RPBE on rescaled r2SCAN geometries run on copper (No. 225), unsupported (110) film with a thickness of 3.03 nm, made, 24-monolayer film, J ∥ [1-10], 300 K (remark: not checked against measurements) finished: Sharvin conductance per width GSh/W at a Fermi-level offset of -0.2 eV = 44.1 G₀/nm, Sharvin conductance per width GSh/W at a Fermi-level offset of -0.1 eV = 44.1 G₀/nm, Sharvin conductance per width GSh/W at a Fermi-level offset of +0.1 eV = 44.3 G₀/nm, Sharvin conductance per width GSh/W at a Fermi-level offset of +0.2 eV = 45.2 G₀/nm
DFT (r2SCAN) run on silver (No. 225), unsupported (111) film with a thickness of 2.37 nm, made, 10-monolayer film, J ∥ [1-21], 300 K (remark: not checked against measurements) finished: Sharvin conductance per width GSh/W at a Fermi-level offset of -0.2 eV = 25.3 G₀/nm, Sharvin conductance per width GSh/W at a Fermi-level offset of -0.1 eV = 25.7 G₀/nm, Sharvin conductance per width GSh/W at a Fermi-level offset of +0.1 eV = 26.0 G₀/nm, Sharvin conductance per width GSh/W at a Fermi-level offset of +0.2 eV = 26.4 G₀/nm
PBEsol + non-self-consistent spin-orbit coupling on rescaled r2SCAN geometries run on Ta (Im-3m), free-standing 1.81 nm thick (111) film, 19 atomic layers, 300 K, current along [10-1] (remark: not checked against measurements; functionals differ widely on its moments) finished: ballistic conductance divided by width (Gb/W) = 15.8 G₀/nm, Sharvin conductance per unit area = 0.681 ×10¹⁵ S/m², area-normalized ballistic conductance relative to bulk = 0.377, σ/σ_bulk (same constant τ) = 0.141
PBEsol on rescaled r2SCAN geometries run on rhodium aluminide (No. 221), unsupported (100) film with a thickness of 1.94 nm, made, 13-atomic-layer slab, Al termination on both surfaces, 300 K, current ∥ [010] (remark: not checked against measurements) finished: Sharvin conductance per width GSh/W at a Fermi-level offset of -0.2 eV = 12.3 G₀/nm, Sharvin conductance per width GSh/W at a Fermi-level offset of -0.1 eV = 14.6 G₀/nm, Sharvin conductance per width GSh/W at a Fermi-level offset of +0.1 eV = 17.6 G₀/nm, Sharvin conductance per width GSh/W at a Fermi-level offset of +0.2 eV = 19.2 G₀/nm
DFT (r2SCAN) run on ruthenium aluminide (No. 221), unsupported (110) film with a thickness of 2.95 nm, made, 14 atomic planes, ordered array of 7.9 N adatoms per nm² on the upper surface, at 300 K, current flow in the [001] direction (remark: not checked against measurements; magnetic here, unlike the bulk, perhaps spuriously; functionals differ widely on its moments) finished: Sharvin conductance per width GSh/W at a Fermi-level offset of -0.2 eV = 44.2 G₀/nm, Sharvin conductance per width GSh/W at a Fermi-level offset of -0.1 eV = 43.9 G₀/nm, Sharvin conductance per width GSh/W at a Fermi-level offset of +0.1 eV = 37.2 G₀/nm, Sharvin conductance per width GSh/W at a Fermi-level offset of +0.2 eV = 33.2 G₀/nm
PBEsol on rescaled r2SCAN geometries run on molybdenum disilicide (No. 139), unsupported (001) film with a thickness of 1.95 nm, made, 15-atomic-layer slab, both surfaces Si-terminated, unrelaxed spacing of 1.29 Å to the subsurface Mo layer, T = 300 K, transport along [110] (remark: not checked against measurements) finished: Sharvin conductance per width GSh/W at a Fermi-level offset of -0.2 eV = 6.21 G₀/nm, Sharvin conductance per width GSh/W at a Fermi-level offset of -0.1 eV = 4.82 G₀/nm, Sharvin conductance per width GSh/W at a Fermi-level offset of +0.1 eV = 6.46 G₀/nm, Sharvin conductance per width GSh/W at a Fermi-level offset of +0.2 eV = 8.39 G₀/nm
PBEsol on rescaled r2SCAN geometries run on Al3Sc (Pm-3m), free-standing 1.02 nm thick (100) film, 5 atomic layers, both faces Al-terminated, with 6 O atoms/nm² adsorbed in an ordered layer on the top face, 300 K, current along [010] (remark: not checked against measurements) finished: ballistic conductance divided by width (Gb/W) = 5.56 G₀/nm, Sharvin conductance per unit area = 0.423 ×10¹⁵ S/m², area-normalized ballistic conductance relative to bulk = 0.724, σ/σ_bulk (same constant τ) = 0.604, ballistic conductance relative to the clean film along the same crystal direction = 0.805
DFT (r2SCAN) run on iridium (No. 225), unsupported (110) film with a thickness of 0.68 nm, made, 5 atomic planes, ordered array of 9.5 F adatoms per nm² on the upper surface, at 300 K, current flow in the [1-10] direction (remark: not checked against measurements; magnetic here, unlike the bulk, perhaps spuriously; functionals differ widely on its moments) finished: Sharvin conductance per width GSh/W at a Fermi-level offset of -0.2 eV = 12.8 G₀/nm, Sharvin conductance per width GSh/W at a Fermi-level offset of -0.1 eV = 11.8 G₀/nm, Sharvin conductance per width GSh/W at a Fermi-level offset of +0.1 eV = 11.5 G₀/nm, Sharvin conductance per width GSh/W at a Fermi-level offset of +0.2 eV = 12.1 G₀/nm